PBEsol predicts that gallium aluminum antimonide (GaAl7Sb8) (P3m1, #156) (remark: without LO-TO splitting) has a top optical phonon of 326 cm⁻¹.
PBEsol gives potassium gold oxide (K3AuO) (Pm-3m, #221) (remark: without LO-TO splitting) a top optical phonon of 241 cm⁻¹.
MACE-MPA-0 (machine-learned potential) gives yttrium aluminum oxide (YAlO3) (P21/m, #11) (remark: without LO-TO splitting) a top optical phonon of 731 cm⁻¹.
HSE12 predicts that MgZn4Se2Te3 (R3m, #160) (remark: without LO-TO splitting) has a top optical phonon of 305 cm⁻¹.
SevenNet-0 (machine-learned potential) gives strontium silver selenide (SrAg2Se2) (P-3m1, #164) (remark: without LO-TO splitting) a top optical phonon of 150 cm⁻¹.
PET-OMat-S (machine-learned potential) gives BaPtZn2Si (I4mm) (remark: without LO-TO splitting) a top optical phonon of 271 cm⁻¹.
PBEsol predicts that Hg2Be3S4Se (R3m, #160) (remark: without LO-TO splitting) has a top optical phonon of 613 cm⁻¹.
r2SCAN gives Zn2Sb2O7 (C2/c, #15) (on the lattice of Zn2V2O7) (remark: without LO-TO splitting) a top optical phonon of 856 cm⁻¹.
PET-OMAD-S (machine-learned potential) gives HfPt2Ga intermetallic (P63/mmc, #194) (+0.75% biaxial strain in the (11-20) plane) (remark: without LO-TO splitting) a top optical phonon of 218 cm⁻¹.
PBEsol gives tantalum vanadium iridium oxide (TaVIr2O8) (Immm, #71) (+1% biaxial strain in the (001) plane, other dimensions held) (remark: without LO-TO splitting) a top optical phonon of 778 cm⁻¹.
r2SCAN predicts that RuPt2Al4 (R-3m) (remark: without LO-TO splitting) has a top optical phonon of 362 cm⁻¹.
PET-OMat-S (machine-learned potential) gives 1T-PtTe2 (-0.5% uniaxial strain along [11-20]) (remark: without LO-TO splitting) a top optical phonon of 171 cm⁻¹.
r2SCAN+D3(BJ) gives LuSnSbO6 (P312, #149) (remark: without LO-TO splitting) a top optical phonon of 691 cm⁻¹.
CHGNet 0.3.0 (machine-learned potential) predicts that cadmium zinc selenide (Cd2ZnSe3) (P3m1, #156) (remark: without LO-TO splitting) has a top optical phonon of 191 cm⁻¹.
PBEsol gives titanium silicide (TiSi) (Cmcm, #63) (remark: without LO-TO splitting) a top optical phonon of 462 cm⁻¹.
r2SCAN gives Al3PAs2 (Imm2) (+3% biaxial strain in the (001) plane) (remark: without LO-TO splitting) a top optical phonon of 406 cm⁻¹.